DFT results

Q: What does DFT (r2SCAN) give for an O atom (bonded to 1 In and 3 Ga; 3.92 Å from the defect) at an O vacancy (charge +2; the missing O was bonded to 1 In and 2 Ga; nearest metals Ga at 1.7 Å, Ga at 2.0 Å, In at 2.5 Å, Ga at 3.0 Å and Ga at 3.0 Å) in amorphous In-Ga mixed oxide with a molar In-to-Ga ratio of 1:2 (remark: not checked against measurements; a learned potential made the glass; without the cell's charged background, about 0.2 eV higher per unit of positive charge; with the core hole its sign may differ)?
A: The O 1s BE shift (initial state only) vs. mean O BE of the defect-free film is 0.39 eV and the initial-state chemical shift of the O 1s XPS binding energy from the same atom's defect-free value is 0.10 eV.

Task: estimate the DFT (r2SCAN) result for an O atom (bonded to 2 In and 2 Zn; 3.10 Å from the defect) at an O vacancy with one H 3.9 Å away (charge -1; as H on metal; the missing O was bonded to 2 Ga and 1 Zn; the metals nearest to the vacant site are Ga at 1.3 Å, Ga at 2.1 Å, In at 2.1 Å, Ga at 3.3 Å and Ga at 3.4 Å) in amorphous In-Ga-Zn-O (In:Ga:Zn = 1:2:1) (remark: not checked against measurements; a learned potential made the glass; metals trap two of the electrons, and in HSE06 such forms are almost never as stable as charge +1; without the cell's charged background, about 0.2 eV higher per unit of positive charge; with the core hole its sign may differ).
Answer: O 1s BE shift (initial state only) vs. mean O BE of the defect-free film -0.28 eV and initial-state chemical shift of the O 1s XPS binding energy from the same atom's defect-free value -0.09 eV

Task: estimate the DFT (r2SCAN) result for an O atom (bonded to 3 Ga; 3.10 Å from the defect) at an O vacancy holding two H (charge +2; as one H on metal and a hydroxyl; the missing O was bonded to 3 Ga; nearest metals Ga at 1.6 Å, Ga at 2.6 Å, Ga at 3.0 Å, Ga at 3.3 Å and Ga at 3.3 Å) in amorphous Ga-Zn mixed oxide with a molar Ga-to-Zn ratio of 5:1 (remark: not checked against measurements; a learned potential made the glass; without the cell's charged background, about 0.2 eV higher per unit of positive charge; with the core hole its sign may differ).
Answer: O 1s BE shift (initial state only) vs. mean O BE of the defect-free film 0.47 eV and initial-state chemical shift of the O 1s XPS binding energy from the same atom's defect-free value 0.32 eV

Task: estimate the DFT (r2SCAN) result for an O atom (bonded to 3 In; 3.81 Å from the defect) at interstitial H (charge +1; as a hydroxyl; nearest metals Zn at 2.3 Å, In at 2.4 Å, In at 2.4 Å, In at 2.6 Å and In at 3.7 Å) in amorphous In-Zn mixed oxide with a molar In-to-Zn ratio of 5:1 (remark: not checked against measurements; a learned potential made the glass; without the cell's charged background, about 0.2 eV higher per unit of positive charge; with the core hole its sign may differ).
Answer: O 1s BE shift (initial state only) vs. mean O BE of the defect-free film 0.05 eV and initial-state chemical shift of the O 1s XPS binding energy from the same atom's defect-free value 0.14 eV

Task: estimate the DFT (r2SCAN) result for an O atom (bonded to 4 Zn; 3.58 Å from the defect) at interstitial H (charge -1; as a hydroxyl; nearest metals Zn at 2.4 Å, Zn at 2.5 Å, Zn at 2.5 Å, Zn at 2.6 Å and Ga at 2.8 Å) in amorphous Ga-Zn mixed oxide with a molar Ga-to-Zn ratio of 1:5 (remark: not checked against measurements; a learned potential made the glass; metals trap two of the electrons, and in HSE06 such forms are almost never as stable as charge +1; includes a lasting rearrangement of the glass; without the cell's charged background, about 0.2 eV higher per unit of positive charge; with the core hole its sign may differ).
Answer: O 1s BE shift (initial state only) vs. mean O BE of the defect-free film 0.49 eV and initial-state chemical shift of the O 1s XPS binding energy from the same atom's defect-free value -0.05 eV

Q: What does DFT (r2SCAN) give for an O atom (bonded to 1 In and 2 Ga; to 2 In and 2 Ga without the defect; 3.31 Å from the defect) at an O vacancy holding two H (charge +2; as one H on metal and a hydroxyl; the missing O was bonded to 2 In, 1 Ga and 1 Zn; nearest metals Zn at 1.8 Å, Ga at 1.9 Å, In at 2.8 Å, In at 2.8 Å and In at 3.2 Å) in amorphous In-Ga-Zn-O (In:Ga:Zn = 3:2:1) (remark: not checked against measurements; a learned potential made the glass; without the cell's charged background, about 0.2 eV higher per unit of positive charge; with the core hole its sign may differ)?
A: The O 1s BE shift (initial state only) vs. mean O BE of the defect-free film is 0.76 eV and the initial-state chemical shift of the O 1s XPS binding energy from the same atom's defect-free value is 0.16 eV.

Task: estimate the DFT (r2SCAN) result for an O atom (bonded to 4 Zn; 2.70 Å from the defect) at an O vacancy holding one H (charge -1; as H on metal; the missing O was bonded to 1 In and 3 Zn; nearest metals Zn at 1.8 Å, Zn at 2.0 Å, Zn at 2.2 Å, In at 2.7 Å and Zn at 3.0 Å) in amorphous In-Zn mixed oxide with a molar In-to-Zn ratio of 1:5 (remark: not checked against measurements; a learned potential made the glass; it may ionize in a larger cell; metals trap two of the electrons, and in HSE06 such forms are almost never as stable as charge +1; includes a lasting rearrangement of the glass; without the cell's charged background, about 0.2 eV higher per unit of positive charge; with the core hole its sign may differ).
Answer: O 1s BE shift (initial state only) vs. mean O BE of the defect-free film -0.14 eV and initial-state chemical shift of the O 1s XPS binding energy from the same atom's defect-free value 0.05 eV

Q: What does DFT (r2SCAN) give for an O atom (bonded to 4 In; 3.02 Å from the defect) at interstitial H (charge -1; as a hydroxyl; nearest metals Zn at 2.2 Å, In at 2.3 Å, In at 2.4 Å, In at 2.6 Å and Zn at 2.7 Å) in amorphous In-Zn mixed oxide with a molar In-to-Zn ratio of 2:1 (remark: not checked against measurements; a learned potential made the glass; it may ionize in a larger cell; metals trap two of the electrons, and in HSE06 such forms are almost never as stable as charge +1; includes a lasting rearrangement of the glass; without the cell's charged background, about 0.2 eV higher per unit of positive charge; with the core hole its sign may differ)?
A: The O 1s BE shift (initial state only) vs. mean O BE of the defect-free film is 0.24 eV and the initial-state chemical shift of the O 1s XPS binding energy from the same atom's defect-free value is -0.07 eV.

Q: What does DFT (r2SCAN) give for an O atom (bonded to 1 In and 2 Ga; 3.01 Å from the defect) at an O vacancy holding one H (charge +1; as H on metal; the missing O was bonded to 2 Ga; nearest metals Ga at 1.8 Å, Ga at 2.4 Å, Zn at 2.7 Å, Ga at 2.9 Å and Zn at 3.0 Å) in amorphous In-Ga-Zn-O (In:Ga:Zn = 1:4:1) (remark: not checked against measurements; a learned potential made the glass; without the cell's charged background, about 0.2 eV higher per unit of positive charge; with the core hole its sign may differ)?
A: The O 1s BE shift (initial state only) vs. mean O BE of the defect-free film is -0.13 eV and the initial-state chemical shift of the O 1s XPS binding energy from the same atom's defect-free value is 0.03 eV.

Task: estimate the DFT (r2SCAN) result for an O atom (bonded to 1 Ga and 2 Zn; 2.84 Å from the defect) at an O vacancy (charge +2; the missing O was bonded to 2 Ga and 1 Zn; nearest metals Zn at 2.2 Å, Ga at 2.9 Å, Ga at 3.4 Å, Ga at 3.4 Å and Zn at 3.4 Å) in amorphous Ga-Zn mixed oxide with a molar Ga-to-Zn ratio of 2:1 (remark: not checked against measurements; a learned potential made the glass; includes a lasting rearrangement of the glass; without the cell's charged background, about 0.2 eV higher per unit of positive charge; with the core hole its sign may differ).
Answer: O 1s BE shift (initial state only) vs. mean O BE of the defect-free film -0.48 eV and initial-state chemical shift of the O 1s XPS binding energy from the same atom's defect-free value 0.11 eV

Q: What does DFT (r2SCAN) give for an O atom (bonded to 3 In and 1 Zn; 3.80 Å from the defect) at an O vacancy (charge +2; the missing O was bonded to 1 In and 4 Zn; nearest metals Zn at 2.0 Å, Zn at 2.1 Å, Zn at 2.3 Å, In at 2.4 Å and Zn at 3.0 Å) in amorphous In-Zn mixed oxide with a molar In-to-Zn ratio of 1:3 (remark: not checked against measurements; a learned potential made the glass; includes a lasting rearrangement of the glass; without the cell's charged background, about 0.2 eV higher per unit of positive charge; with the core hole its sign may differ)?
A: The O 1s BE shift (initial state only) vs. mean O BE of the defect-free film is 0.20 eV and the initial-state chemical shift of the O 1s XPS binding energy from the same atom's defect-free value is 0.02 eV.

Q: What does DFT (r2SCAN) give for an O atom (bonded to 1 Ga and 2 Zn; 2.22 Å from the defect) at interstitial H (charge +1; as a hydroxyl; nearest metals Zn at 2.5 Å, Ga at 2.5 Å, Zn at 2.6 Å, Zn at 2.9 Å and Zn at 3.1 Å) in amorphous Ga-Zn mixed oxide with a molar Ga-to-Zn ratio of 1:2 (remark: not checked against measurements; a learned potential made the glass; without the cell's charged background, about 0.2 eV higher per unit of positive charge; with the core hole its sign may differ)?
A: The O 1s BE shift (initial state only) vs. mean O BE of the defect-free film is -0.48 eV and the initial-state chemical shift of the O 1s XPS binding energy from the same atom's defect-free value is 0.27 eV.

Task: estimate the DFT (r2SCAN) result for an O atom (bonded to 1 In and 2 Zn; 3.34 Å from the defect) at an O vacancy (charge +2; the missing O was bonded to 2 In and 1 Ga; nearest metals In at 2.3 Å, Ga at 2.6 Å, In at 2.8 Å, Zn at 3.0 Å and In at 3.8 Å) in amorphous In-Ga-Zn-O (In:Ga:Zn = 4:1:1) (remark: not checked against measurements; a learned potential made the glass; without the cell's charged background, about 0.2 eV higher per unit of positive charge; with the core hole its sign may differ).
Answer: O 1s BE shift (initial state only) vs. mean O BE of the defect-free film -0.72 eV and initial-state chemical shift of the O 1s XPS binding energy from the same atom's defect-free value 0.08 eV

Task: estimate the DFT (r2SCAN) result for an O atom (bonded to 1 Ga and 3 Zn; to 1 Ga and 2 Zn without the defect; 3.25 Å from the defect) at an O vacancy with one H 2.2 Å away (charge -1; as H on metal; the missing O was bonded to 2 Ga and 2 Zn; the metals nearest to the vacant site are Ga at 1.4 Å, Ga at 1.6 Å, Zn at 2.1 Å, Zn at 2.6 Å and Zn at 2.7 Å) in amorphous Ga-Zn mixed oxide with a molar Ga-to-Zn ratio of 1:1 (remark: not checked against measurements; a learned potential made the glass; metals trap two of the electrons; without the cell's charged background, about 0.2 eV higher per unit of positive charge; with the core hole its sign may differ).
Answer: O 1s BE shift (initial state only) vs. mean O BE of the defect-free film 0.07 eV and initial-state chemical shift of the O 1s XPS binding energy from the same atom's defect-free value 0.23 eV

Task: estimate the DFT (r2SCAN) result for an O atom (bonded to 3 Ga; 3.33 Å from the defect) at interstitial H (charge -1; as a hydroxyl; nearest metals Ga at 2.3 Å, Ga at 2.5 Å, In at 2.5 Å, In at 3.2 Å and In at 3.2 Å) in amorphous In-Ga mixed oxide with a molar In-to-Ga ratio of 1:1 (remark: not checked against measurements; a learned potential made the glass; metals trap two of the electrons, and in HSE06 such forms are almost never as stable as charge +1; includes a lasting rearrangement of the glass; without the cell's charged background, about 0.2 eV higher per unit of positive charge; with the core hole its sign may differ).
Answer: O 1s BE shift (initial state only) vs. mean O BE of the defect-free film 0.92 eV and initial-state chemical shift of the O 1s XPS binding energy from the same atom's defect-free value 0.23 eV

Q: What does DFT (r2SCAN) give for an O atom (bonded to 2 In and 1 Ga; 2.33 Å from the defect) at interstitial H (charge +1; as a hydroxyl; nearest metals Zn at 2.6 Å, Ga at 2.8 Å, In at 2.8 Å, In at 2.8 Å and Ga at 2.9 Å) in amorphous In-Ga-Zn-O (In:Ga:Zn = 2:1:3) (remark: not checked against measurements; a learned potential made the glass; includes a lasting rearrangement of the glass; without the cell's charged background, about 0.2 eV higher per unit of positive charge; with the core hole its sign may differ)?
A: The O 1s BE shift (initial state only) vs. mean O BE of the defect-free film is -0.81 eV and the initial-state chemical shift of the O 1s XPS binding energy from the same atom's defect-free value is -0.41 eV.

Task: estimate the DFT (r2SCAN) result for an O atom (bonded to 1 In, 1 Ga and 2 Zn; 3.95 Å from the defect) at interstitial H (charge +1; as a hydroxyl; nearest metals Zn at 2.4 Å, Zn at 2.4 Å, Zn at 2.6 Å, Ga at 2.8 Å and Zn at 2.8 Å) in amorphous In-Ga-Zn-O (In:Ga:Zn = 1:3:6) (remark: not checked against measurements; a learned potential made the glass; includes a lasting rearrangement of the glass; without the cell's charged background, about 0.2 eV higher per unit of positive charge; with the core hole its sign may differ).
Answer: O 1s BE shift (initial state only) vs. mean O BE of the defect-free film 0.39 eV and initial-state chemical shift of the O 1s XPS binding energy from the same atom's defect-free value 0.24 eV

Q: What does DFT (r2SCAN) give for an O atom (bonded to 3 In; 3.95 Å from the defect) at interstitial H (charge -1; as H on metal; nearest metals In at 1.9 Å, In at 2.0 Å, Zn at 2.5 Å, In at 3.0 Å and In at 3.6 Å) in amorphous In-Ga-Zn oxide (In:Ga:Zn = 10:1:1) (remark: not checked against measurements; a learned potential made the glass; usually not the lowest form at this charge; without the cell's charged background, about 0.2 eV higher per unit of positive charge; with the core hole its sign may differ)?
A: The O 1s BE shift (initial state only) vs. mean O BE of the defect-free film is -0.31 eV and the initial-state chemical shift of the O 1s XPS binding energy from the same atom's defect-free value is -0.05 eV.

Q: What does DFT (r2SCAN) give for an O atom (neighbours Ga at 1.81 Å (which has 4 O), In at 2.05 Å (6 O), In at 2.08 Å (6 O); 3.52 Å from the defect) at an O vacancy (charge +2; the missing O was bonded to 2 In and 1 Ga; nearest metals Ga at 1.9 Å, In at 2.5 Å, In at 2.8 Å, In at 3.2 Å and In at 3.6 Å) in amorphous In-Ga oxide (In:Ga = 2:1) (remark: not checked against measurements; a learned potential made the glass; includes a lasting rearrangement of the glass; without the cell's charged background, about 0.2 eV higher per unit of positive charge; with the core hole its sign may differ)?
A: The O 1s BE shift (initial state only) vs. mean O BE of the defect-free film is -0.59 eV and the initial-state chemical shift of the O 1s XPS binding energy from the same atom's defect-free value is -0.81 eV.

Q: What does DFT (r2SCAN) give for an O atom (bonded to 3 In and 1 Ga; 2.77 Å from the defect) at an O vacancy holding one H (charge +1; as H on metal; the missing O was bonded to 1 In, 1 Ga and 1 Zn; nearest metals Zn at 1.8 Å, In at 2.0 Å, Ga at 2.5 Å, Ga at 3.3 Å and In at 3.7 Å) in a-InGaZnO4 (cooling rate 3 K/ps) (remark: not checked against measurements; a learned potential made the glass; without the cell's charged background, about 0.2 eV higher per unit of positive charge; with the core hole its sign may differ)?
A: The O 1s BE shift (initial state only) vs. mean O BE of the defect-free film is 0.21 eV and the initial-state chemical shift of the O 1s XPS binding energy from the same atom's defect-free value is 0.15 eV.

Q: What does DFT (r2SCAN) give for an O atom (bonded to 1 In and 1 Ga; 3.86 Å from the defect) at interstitial H (charge +1; as a hydroxyl; nearest metals Ga at 2.6 Å, In at 2.7 Å, In at 2.7 Å, Zn at 3.2 Å and Ga at 3.2 Å) in amorphous In-Ga-Zn oxide (In:Ga:Zn = 2:3:1) (remark: not checked against measurements; a learned potential made the glass; includes a lasting rearrangement of the glass; without the cell's charged background, about 0.2 eV higher per unit of positive charge; with the core hole its sign may differ)?
A: The O 1s BE shift (initial state only) vs. mean O BE of the defect-free film is -1.01 eV and the initial-state chemical shift of the O 1s XPS binding energy from the same atom's defect-free value is -0.01 eV.

Q: What does DFT (r2SCAN) give for an O atom (bonded to 3 Ga; 3.25 Å from the defect) at an O vacancy (charge 0; the missing O was bonded to 1 In and 2 Ga; nearest metals Ga at 1.4 Å, In at 2.0 Å, Ga at 2.7 Å, Ga at 2.9 Å and Ga at 3.3 Å) in amorphous In-Ga mixed oxide with a molar In-to-Ga ratio of 1:5 (remark: not checked against measurements; a learned potential made the glass; with the core hole its sign may differ)?
A: The O 1s BE shift (initial state only) vs. mean O BE of the defect-free film is 0.27 eV and the initial-state chemical shift of the O 1s XPS binding energy from the same atom's defect-free value is 0.00 eV.

Task: estimate the DFT (r2SCAN) result for an O atom (bonded to 1 In and 2 Ga; 2.91 Å from the defect) at an O vacancy with one H 3.9 Å away (charge -1; as H on metal; the missing O was bonded to 1 Ga and 3 Zn; the metals nearest to the vacant site are Ga at 1.6 Å, Zn at 1.6 Å, Ga at 2.0 Å, Ga at 3.2 Å and Ga at 3.3 Å) in amorphous In-Ga-Zn-O (In:Ga:Zn = 1:3:2) (remark: not checked against measurements; a learned potential made the glass; it may ionize in a larger cell; metals trap two of the electrons, and in HSE06 such forms are almost never as stable as charge +1; without the cell's charged background, about 0.2 eV higher per unit of positive charge; with the core hole its sign may differ).
Answer: O 1s BE shift (initial state only) vs. mean O BE of the defect-free film -0.73 eV and initial-state chemical shift of the O 1s XPS binding energy from the same atom's defect-free value -0.19 eV

Task: estimate the DFT (r2SCAN) result for an O atom (bonded to 3 In and 1 Zn; 3.20 Å from the defect) at an O vacancy (charge +2; the missing O was bonded to 1 In, 2 Ga and 1 Zn; nearest metals Ga at 2.1 Å, Ga at 2.3 Å, In at 2.7 Å, Ga at 3.0 Å and Zn at 3.0 Å) in amorphous In-Ga-Zn oxide (In:Ga:Zn = 2:1:1) (remark: not checked against measurements; a learned potential made the glass; includes a lasting rearrangement of the glass; without the cell's charged background, about 0.2 eV higher per unit of positive charge; with the core hole its sign may differ).
Answer: O 1s BE shift (initial state only) vs. mean O BE of the defect-free film -0.21 eV and initial-state chemical shift of the O 1s XPS binding energy from the same atom's defect-free value 0.04 eV

Q: What does DFT (r2SCAN) give for an O atom (bonded to 3 In and 1 Zn; 2.70 Å from the defect) at an O vacancy holding one H (charge -1; as H on metal; the missing O was bonded to 2 In, 1 Ga and 1 Zn; nearest metals Zn at 2.0 Å, Ga at 2.1 Å, In at 2.3 Å, In at 2.5 Å and In at 3.2 Å) in amorphous In-Ga-Zn-O (In:Ga:Zn = 3:1:1) (remark: not checked against measurements; a learned potential made the glass; it may ionize in a larger cell; metals trap two of the electrons, and in HSE06 such forms are almost never as stable as charge +1; without the cell's charged background, about 0.2 eV higher per unit of positive charge; with the core hole its sign may differ)?
A: The O 1s BE shift (initial state only) vs. mean O BE of the defect-free film is -0.07 eV and the initial-state chemical shift of the O 1s XPS binding energy from the same atom's defect-free value is -0.13 eV.

Task: estimate the DFT (r2SCAN) result for an O atom (bonded to 3 In and 1 Zn; 3.14 Å from the defect) at interstitial H (charge -1; as H on metal; nearest metals Zn at 1.6 Å, Zn at 1.8 Å, Zn at 2.5 Å, In at 2.9 Å and Zn at 3.3 Å) in amorphous In-Zn mixed oxide with a molar In-to-Zn ratio of 1:2 (remark: not checked against measurements; a learned potential made the glass; usually not the lowest form at this charge; without the cell's charged background, about 0.2 eV higher per unit of positive charge; with the core hole its sign may differ).
Answer: O 1s BE shift (initial state only) vs. mean O BE of the defect-free film 0.04 eV and initial-state chemical shift of the O 1s XPS binding energy from the same atom's defect-free value 0.08 eV

Q: What does DFT (r2SCAN) give for an O atom (bonded to 2 Ga and 1 Zn; 3.77 Å from the defect) at interstitial H (charge -1; as a hydroxyl; nearest metals Zn at 2.5 Å, Zn at 2.6 Å, Ga at 2.7 Å, In at 2.9 Å and Zn at 3.0 Å) in amorphous In-Ga-Zn-O (In:Ga:Zn = 1:1:2) (remark: not checked against measurements; a learned potential made the glass; metals trap two of the electrons, and in HSE06 such forms are almost never as stable as charge +1; includes a lasting rearrangement of the glass; without the cell's charged background, about 0.2 eV higher per unit of positive charge; with the core hole its sign may differ)?
A: The O 1s BE shift (initial state only) vs. mean O BE of the defect-free film is 0.27 eV and the initial-state chemical shift of the O 1s XPS binding energy from the same atom's defect-free value is -0.09 eV.

Q: What does DFT (r2SCAN) give for an O atom (bonded to 3 In and 1 Zn; 2.86 Å from the defect) at an O vacancy with one H 2.7 Å away (charge -1; as H on metal; the missing O was bonded to 1 In and 3 Zn; the metals nearest to the vacant site are Zn at 1.6 Å, Zn at 1.8 Å, In at 2.0 Å, Zn at 2.2 Å and Zn at 3.1 Å) in amorphous In-Ga-Zn oxide (In:Ga:Zn = 5:1:6) (remark: not checked against measurements; a learned potential made the glass; it may ionize in a larger cell; metals trap two of the electrons, and in HSE06 such forms are almost never as stable as charge +1; without the cell's charged background, about 0.2 eV higher per unit of positive charge; with the core hole its sign may differ)?
A: The O 1s BE shift (initial state only) vs. mean O BE of the defect-free film is 0.08 eV and the initial-state chemical shift of the O 1s XPS binding energy from the same atom's defect-free value is 0.09 eV.

Q: What does DFT (r2SCAN) give for an O atom (bonded to 2 In and 2 Zn; 3.19 Å from the defect) at an O vacancy holding one H (charge +1; as H on metal; the missing O was bonded to 1 In and 3 Zn; nearest metals Zn at 2.0 Å, In at 2.2 Å, Zn at 2.3 Å, In at 3.0 Å and Zn at 3.1 Å) in amorphous In-Zn mixed oxide with a molar In-to-Zn ratio of 1:1 (remark: not checked against measurements; a learned potential made the glass; includes a lasting rearrangement of the glass; without the cell's charged background, about 0.2 eV higher per unit of positive charge; with the core hole its sign may differ)?
A: The O 1s BE shift (initial state only) vs. mean O BE of the defect-free film is 0.15 eV and the initial-state chemical shift of the O 1s XPS binding energy from the same atom's defect-free value is 0.15 eV.

Q: What does DFT (r2SCAN) give for an O atom (bonded to 4 In; 3.51 Å from the defect) at interstitial H (charge -1; as a hydroxyl; nearest metals In at 2.3 Å, In at 2.6 Å, In at 2.7 Å, In at 2.9 Å and In at 3.0 Å) in In2O3 (amorphous) (remark: not checked against measurements; a learned potential made the glass; metals trap two of the electrons, and in HSE06 such forms are almost never as stable as charge +1; includes a lasting rearrangement of the glass; without the cell's charged background, about 0.2 eV higher per unit of positive charge; with the core hole its sign may differ)?
A: The O 1s BE shift (initial state only) vs. mean O BE of the defect-free film is 0.14 eV and the initial-state chemical shift of the O 1s XPS binding energy from the same atom's defect-free value is -0.13 eV.